First-principles data

Crystal, Symmetry, System, Functional, Result
Si-I, -, "Zn–O complex (Zn_Si–O_i), charge -1, spin 1/2, about Cs symmetry, nucleus: Si with 1 O at 1.63 Å, 2 Si at 2.32 Å and 1 Zn at 2.48 Å, with the most spin", HSE06, Voronoi spin population of the atom 0.278 electrons; l = 0 projected spin population in the atom's PAW sphere 0.030 electrons; atomic p spin population ρp (PAW sphere) 0.106 electrons; d-orbital spin population in the atom's PAW sphere 0.003 electrons
4H-SiC, P63mc, "interstitial Ta, 4H polytype, charge 0, spin 1/2, about C3v symmetry, nucleus: Si with 4 C at 1.86 to 2.00 Å and 1 Ta at 2.47 Å, 2.47 Å from the atom with the most spin, mean of 3 alike", PBEsol on HSE06 geometries, Voronoi spin population of the atom 0.044 electrons
monoclinic HfO2, "P2_1/c, no. 14", "La–vacancy complex (LaHf–VO), charge +2, spin 1/2, on the O site with 3 Hf at a mean 2.08 Å, about C1 symmetry, nucleus: Hf with 7 O at 2.04 to 2.21 Å, 2.19 Å from the atom with the most spin", DD-PBE0 on HSE06 geometries, Voronoi spin population of the atom -0.010 electrons
β-Si3N4, "P6_3/m, no. 176", "Al–O complex (Al_Si–O_i), charge 0, spin 1/2, about C1 symmetry, nucleus: Si with 4 N at 1.72 to 1.74 Å, 3.07 Å from the atom with the most spin", HSE06, Voronoi spin population of the atom 0.001 electrons; l = 0 projected spin population in the atom's PAW sphere -0.001 electrons; atomic p spin population ρp (PAW sphere) -0.004 electrons; d-orbital spin population in the atom's PAW sphere 0.003 electrons
low quartz (SiO2), -, "Ge–O complex (Ge_Si–O_i), charge +1, spin 1/2, about C1 symmetry, nucleus: Si with 4 O at 1.60 to 1.63 Å, 4.71 Å from the atom with the most spin", r2SCAN on HSE06 geometries, Voronoi spin population of the atom 0.001 electrons